Calculations on Sc(Ti) (next to 1 Ge, 6 Ni and 4 Si) in Ti4Ni4GeSi3 in #6 (12.5% Sc) with revTPSS yield a density of states within about 0.4 eV of the Fermi energy of 0.576 states/eV per atom.